Simulation summary

Compound, Symmetry, System, Theory, Result, measured
calcium copper oxide (CaCuO₂), Cmmm, -, r2SCAN+U+rVV10, cell volume per atom 11.6 Å^3/atom, -
barium lanthanum protactinium oxide (Ba₂LaPaO₆), Fm-3m, -, r²SCAN, heat of formation -3.49 eV per atom, -
palladium aluminum oxide (PdAl₂O₄), C2/m, -, r²SCAN, calculated density 5.19 g cm⁻³; decomposition energy (negative if stable) 72 meV/atom; cohesive energy Ec 5.69 eV per atom; density of states at the Fermi energy 0.07 per eV per atom, -
potassium indium aluminum selenide (KIn₃Al₄Se₈), P1, -, r2SCAN+rVV10, cell volume per atom 26.6 Å^3/atom, -
barium copper iron oxide (BaCuFeO₃), Ima2, -, r2SCAN+U, heat of formation -1.86 eV per atom, -
Na-Ag-Ga-Bi compound Na₂AgGaBi₂, P3m1, -, r2SCAN+rVV10, net spin moment 0.00 μB per atom, -
Cs₃(TeO₃)Cl, P3m1, -, r2SCANh, computed bandgap 4.91 eV, -
Mg₅Si₂O₈F₂, P2₁/c, -, r²SCAN, net spin moment 0.00 μB per atom, -
V6InSb, Pm-3, -, r²SCAN, largest site-resolved magnetic moment 1.50 μ_B; μ_0M_s 0.00 T; spin polarization ratio at the Fermi energy (absolute value) 0.00 %; magnetic energy difference ΔE = E_other − EFM (lowest-energy other order) -49 meV per magnetic atom, -
Na21CaZr12O35(NO2), Cm, -, HSE06, computed bandgap 4.36 eV, -
bismuth ruthenium oxide (BiRuO₅), P2₁, -, r2SCAN+rVV10, computed bandgap 0.19 eV, -
MgIn₂GeO₆, R3, -, r2SCAN+U, cell volume per atom 11.2 Å^3/atom, -
Mn₃Rh₃Si₂B, P-62m, (10-10) face, r²SCAN, surface energy per unit area 1.95 J/m2, -
Sb2TeS2, P2/c, -, optB86b-vdW, cell volume per atom 27.9 Å^3/atom, -
thorium manganese carbide (ThMn₄C₄), I4/m, (211) face, r²SCAN, work function φ 3.06 eV, -
copper nickel oxide (CuNi₂O₄), C2/c, -, r2SCAN+U, largest site-resolved magnetic moment 1.66 μ_B; magnetic energy difference ΔE = E_other − EFM (lowest-energy other order) -65 meV per magnetic atom, -
Y₂GeTe₄, C222, -, r2SCAN+rVV10, calculated density 5.51 g cm⁻³; decomposition energy (negative if stable) 27 meV/atom; cohesive energy Ec 4.45 eV per atom, -
Sr2ScO3Cl, P4/nmm, -, r2SCAN+rVV10, net spin moment 0.00 μB per atom, -
lithium silver arsenide (Li₂AgAs), Cmcm, -, r2SCAN+rVV10, heat of formation -0.50 eV per atom, -
iron hafnium zirconium nitride (FeHf₂ZrN₅), Cm, -, r²SCAN, largest site-resolved magnetic moment 3.15 μ_B; μ_0M_s 0.00 T; spin polarization ratio at the Fermi energy (absolute value) 0.00 %, -
RbSc₃In₃(NO₂)F₂₀, P1, -, r²SCAN, heat of formation -3.09 eV per atom, -
Al(N₃)₃, Pm-3m, -, HSE06, computed bandgap 4.72 eV, -
manganese iron sulfide (Mn₅Fe₂S₈), P2, -, HSE06, computed minimum direct energy gap 2.05 eV, -
manganese aluminum oxide (MnAl₄O₈), P2₁/c, -, HSE06, Young's modulus calculated with HSE06 404 GPa; elastic shear modulus μ at the HSE06 level 164 GPa; elastic bulk modulus 254 GPa, -
MnFe2O4, R-3m, -, r2SCAN+U+rVV10, heat of formation -1.74 eV per atom, "MnFe2O4 (cubic, Fd-3m): formation enthalpy = -1226 kJ/mol (298 K)"
CsBPO₄F, P3, -, HSEsol, cell volume per atom 15.3 Å^3/atom, -
Mn-Be compound MnBe₂, Fd-3m, (311) face, r²SCAN, work function φ 4.48 eV, -
Al₂GeO₅, C2/c, (001) face, r²SCAN, surface energy per unit area 1.68 J/m2, -
Nb₂SiO₄, Fd-3m, -, r²SCAN, shear modulus G 107 GPa; Young's modulus E 278 GPa, -
Ti3H2Se3, P-62m, -, r²SCAN, shear modulus G 79 GPa; Young's modulus E 193 GPa, -
manganese niobium oxide (Mn₂NbO₆), P4₂nm, -, r2SCAN+U, shear modulus G 81 GPa; Young's modulus E 216 GPa, -
thallium ruthenium oxide (TlRuO₃), R-3, -, r²SCAN, computed minimum direct energy gap 0.93 eV, -